Computed values

Task: estimate the HSE06 hybrid DFT result for a Cl-for-C substitution paired with antisite C on the Si sublattice in 4H-SiC (4H polytype, charge +2, spin 1/2, on the hexagonal site of Si and the quasi-cubic site of C, about Cs symmetry, nucleus: C with 4 Si at 1.88 to 1.89 Å, 4.35 Å from the atom with the most spin, mean of 2 alike).
Answer: carbon-13 contact hyperfine coupling 21.8 MHz, dipolar ¹³C hyperfine coupling constant T (A∥ = a_iso + 2T) 1.53 MHz, Voronoi spin population of the atom 0.017 electrons, s-orbital spin population in the atom's PAW sphere 0.004 electrons and p-orbital spin population in the atom's PAW sphere 0.008 electrons

Q: What does DD-PBE0 on HSE06 geometries give for Y on a lattice site in diamond (C) (charge +2, spin 3/2, about C3v symmetry, nucleus: C with 3 C at 1.48 to 1.51 Å and 1 Y at 2.00 Å, with the most spin, mean of 3 alike) (remark: the ground state is unsure)?
A: The carbon-13 contact hyperfine coupling is 36.2 MHz, the dipolar ¹³C hyperfine coupling constant T (A∥ = a_iso + 2T) is 22.3 MHz and the Voronoi spin population of the atom is 0.545 electrons.